1. CH2CHCHCH2O* → CH2CHCHCHO* + H* on Rh(211): harmonic transition-state theory on optB88-vdW//rev-vdW-DF2 (remark: the same calculation in rev-vdW-DF2 missed its lab check on barriers) log10 of the forward rate constant in s⁻¹ (200 °C) 9.1, log10 of the forward rate constant in s⁻¹ (300 °C) 9.8, log10 of the forward rate constant in s⁻¹ (400 °C) 10.3, log10 of the backward rate constant in s⁻¹ (300 °C, per site at unit coverages) 1.8
2. the gas-phase reaction Nb(OtBu)5 → Nb(OtBu)4 + OtBu: ωB97M(2)//PBE0-D3(BJ) (remark: not checked against measurements) bond dissociation enthalpy at 298 K 366.1 kJ/mol
3. the gas-phase dissociative electron attachment e⁻ + CF3CH2CHF2 → CHF2CHCF3 + H⁻, parent molecule: 1,1,1,3,3-pentafluoropropane: PBE0-D3(BJ)//ωB97X-D3(BJ) (remark: not checked against measurements) thermochemical threshold energy at 0 K 3.69 eV
4. a-GaZnO (Ga:Zn = 1:2), Zn atom (neighbours O at 1.97, 2.00, 2.01 and 2.05 Å; H at 1.78 Å; nearest metal Zn at 2.62 Å; 1.78 Å from the defect) at interstitial H (charge 0; as H on metal; nearest metals Zn at 1.8 Å, Zn at 1.8 Å, Zn at 2.0 Å, Zn at 2.6 Å and Ga at 2.8 Å): HSE06 on r2SCAN geometries (remark: a learned potential made the glass; the structure isn't a minimum in HSE06; the isotropic part lacks core polarization; this form is never the stable one in HSE06) isotropic ⁶⁷Zn hyperfine coupling -57.5 MHz, principal ⁶⁷Zn hyperfine value (smallest in size) -46.8 MHz, principal ⁶⁷Zn hyperfine value (middle in size) -53.6 MHz, principal ⁶⁷Zn hyperfine value (largest in size) -72.1 MHz
5. B2 nickel monoaluminide, Sb_Ni: DFT-PBEsol (remark: not checked against measurements) relaxation volume 16.0 Å³, slope of the formation energy with tensile biaxial strain in the (001) plane -120 meV/%, slope of the formation energy with tensile strain under uniaxial stress along [100] -36 meV/%
6. β-silicon nitride (space group P6_3/m), V_N–V_Si pair, 3-fold Si-coordinated N site, mean distance 1.73 Å, total magnetic moment 2 μB for q = +1 and 1 μB for q = 0: HSE06 + one-dimensional multiphonon theory (remark: from an extrapolated curve; such values missed their lab check badly, and real capture can be far faster) direct multiphonon capture cross-section at 300 K (hole capture at charge 0) 6.5e-15 cm², direct multiphonon capture cross-section at 150 K (hole capture at charge 0) 8.7e-15 cm², direct multiphonon capture cross-section at 450 K (hole capture at charge 0) 5.7e-15 cm², direct multiphonon capture coefficient at 300 K (hole capture at charge 0) 7.5e-08 cm³/s, activation energy of the capture cross-section near 300 K (hole capture at charge 0) -0.01 eV
7. intermediate of the gas-phase ligand exchange Ti(CH3CH(CH3)O)4 + AlH3 → TiH(CH3CH(CH3)O)3 + AlH2(CH3CH(CH3)O), S = 0, new bonds formed and old bonds not yet broken: ωB97X-D3(BJ) Al-O distance (bond that the reaction forms) 1.84 Å, Al-O Mayer bond order (bond that the reaction forms) 0.62
8. adsorbed SiFI on the Ni-terminated (100) surface of δ-Ni2Si (axis convention b < a < c): RPBE//rev-vdW-DF2 (remark: the same calculation in rev-vdW-DF2 missed its lab check; an adsorbate has partly split) formation energy (against HF(g), SiH4(g), HI(g) and H2(g)) -2.79 eV
9. the reaction CH4* → CH3* + H* on Mo(321) precovered with 5.4 C per nm², 1.11 nm² cell: rev-vdW-DF2 (remark: this method missed its lab check on clean surfaces' barriers; the layer has a lower arrangement that the search missed; the surface itself rearranges; counts from the reactant's rearranged layer; any barrier to entering the layer is left out) energy of the transition state relative to the gas-phase reactant -0.02 eV
10. aluminum nitride (space group P6_3mc), periodically ordered alloy containing 1 Sn_Al per 8 Al lattice sites, WZ structure, P3m1 Al7SnN8 cell, charge state q = 0, (10-10)[-12-10] shear loading, other σ_ij = 0: RPBE true shear stress (at 21% shear strain) 15.3 GPa, true shear stress (at 24.5% shear strain) 15.9 GPa, true shear stress (at 26.2% shear strain) 15.9 GPa, true shear stress (at 28% shear strain) 15.3 GPa
11. InGaZnO4 (amorphous, low density, 4.75 g/cm³), In atom (bonded to 4 O; 3.66 Å from the defect) at an O vacancy (charge +2; the missing O was bonded to 1 In, 1 Ga and 2 Zn; nearest metals Zn at 2.0 Å, Ga at 2.1 Å, Zn at 2.1 Å, In at 2.9 Å and Zn at 3.1 Å): DFT-r2SCAN (remark: not checked against measurements; a learned potential made the glass; without the cell's charged background, about 0.2 eV higher per unit of positive charge; with the core hole its sign may differ) initial-state In 1s binding-energy shift (relative to its element's mean in the defect-free film) 0.54 eV, initial-state In 1s binding-energy shift (relative to the same atom without the defect) 0.06 eV
12. Li interstitial in hydrogenated amorphous silicon nitride (a-SiN:H, 20 at.% H), +1 charge state, average over supercells: DFT-r2SCAN (remark: not checked against measurements; the glass is a bond-switching model) barrier to migrate 10 Å from its lowest site 1.14 eV
13. CCHCHC(O)CHC on Ru(10-15): r2SCAN+rVV10//rev-vdW-DF2 (remark: the same calculation in rev-vdW-DF2 missed its lab check) formation energy (against CH4(g), H2O(g) and H2(g)) 6.06 eV
14. amorphous indium gallium zinc oxide with an atomic ratio of In:Ga:Zn = 3:1:2, In atom (bonded to 5 O; 3.00 Å from the defect) at interstitial H (charge -1; as a hydroxyl; nearest metals Zn at 2.3 Å, In at 2.4 Å, In at 2.7 Å, In at 2.8 Å and In at 3.0 Å): DFT-r2SCAN (remark: not checked against measurements; a learned potential made the glass; metals trap two of the electrons, and in HSE06 such forms are almost never as stable as charge +1; includes a lasting rearrangement of the glass; without the cell's charged background, about 0.2 eV higher per unit of positive charge; with the core hole its sign may differ) initial-state In 1s binding-energy shift (relative to its element's mean in the defect-free film) -0.01 eV, initial-state In 1s binding-energy shift (relative to the same atom without the defect) 0.14 eV
15. gaseous ZrCp2Me, name: bis(cyclopentadienyl)(methyl)zirconium: ωB97X-D3(BJ) zero-point energy 5.552 eV
16. fluorinated monoclinic HfO2(-111), with 18.3 F per nm², reaction Hf* + 4 F* + CH3COOH(g) → Hf vacancy + HfF3(CH3COO)(g) + HF(g) at a top Hf atom (originally bonded to already come out onto the surface, 6.3 Å from its site, and has 6 F), in a rebuilt form of the surface, 1.31 nm² cell: RPBE//r2SCAN+rVV10 (remark: r2SCAN+rVV10 missed its lab check on which materials etch; the surface has many rebuilt forms, and lower ones may exist; the surface is metastable, as it has a lower form) overall reaction energy per atom removed 1.34 eV